First-principles data

Formula; Symmetry; Method; Remark; Result
Cd2Zn2SSe2Te; Cm, #8; DFT (LDA); doubtful: it includes the strain energy of another functional's geometry; formation energy -0.5 eV/atom
NiCuGe3O8; Cm, #8; HISS; -; volume 10 Å³/atom
CuAg2; P63/mmc, #194; hybrid DFT (HSE06); -; volume 16 Å³/atom
RhRu2LuB2; Cmmm, #65; DFT (r2SCAN); -; "density of states within about 0.2 eV of the Fermi level 0.493 states/eV per atom; Drude plasma energy (mean over directions) 4.272 eV; resistivity times mean free path, ρλ (mean over directions) 12.86 10⁻¹⁶ Ω m²"